CsCl-type iron rhodium, (110) facet, film 17.0 angstroms in thickness by MACE-MPA-0 (machine-learned potential) → surface energy 1.89 J/m²
MnP-type nickel monosilicide, (001) facet, film 5.5 angstroms in thickness by MACE-MPA-0 (machine-learned potential) → surface energy 1.81 J/m²